Calculated properties

- Zr2PtBe2 (space group P4/mbm): r²SCAN unscreened Drude plasma energy 3.50 eV, minimum unscreened ħω_p over polarizations 2.08 eV, lowest-energy plasmon 15.64 eV, solar absorptance of an opaque sample 44 %, luminous transmittance T_lum for a 10 nm thin film 22 %, hyperbolic bandwidth 0.00 eV